| formula | case | method | remark | result |
|---|---|---|---|---|
| fluorinated β-Ga2O3(010), with 11.6 F per nm² | ligand transfer F* + NbCl5 → Cl* + NbFCl4, which hands Cl to a top Ga atom (originally bonded to 3 F and 2 O), 1.37 nm² cell | ωB97M-V//r2SCAN+rVV10 | not checked against measurements; the surface is metastable, as it has a lower form | energy of adsorption before the reaction step (negative if bound) -2.01 eV; energy of the adsorbed products relative to the separated reactants, before desorption -1.65 eV |
| Si(111) terminated with one Br per outermost Si atom | etch step (*Si)3SiBr + Br(g) → (*Si)2SiBr2 + *Si• (Br• breaking the Si-Si back bond), surface area of 1.15 nm² per cell | r2SCAN+rVV10 | not checked against measurements; without the halogen atom's spin-orbit coupling | energy of adsorption before the reaction step (negative if bound) -0.38 eV; product energy relative to the isolated reactants, at the most favourable site found 1.42 eV |
| α-cristobalite SiO2(101) surface with a single-silanol density of 4.9 nm⁻² | reaction O-SiH3* + O3 → O-SiH2(OOOH)* (oxidant's insertion; following O-H* + SiH3(NiPr2) → O-SiH3* + HNiPr2; the grafted Si is bonded to one O of the surface), A = 1.63 nm² per surface cell | r2SCAN+rVV10 | not checked against measurements | energy of adsorption before reaction, with negative values for bound states -0.31 eV; reaction energy relative to the separated reactants -3.98 eV |
| (2×1)-reconstructed Si0.5Ge0.5(100) surface with each dimer atom terminated by one hydrogen atom | etch step (*Ge)(*GeH)(*Si)SiF + HF(g) → (*Ge)(*GeH)SiF2 + *SiH (HF breaking the Si-Si back bond), attack on the 2.36 Å bond of Si, initial distances to F, Si, Ge and Ge of 1.61, 2.36, 2.40 and 2.46 Å respectively, 1.22 nm² slab cell | RPBE//r2SCAN+rVV10 | not checked against measurements; one random arrangement of the alloy | energy change on adsorption of the intact reactant (negative if bound) -0.06 eV; reaction energy from separated reactants to product -0.49 eV |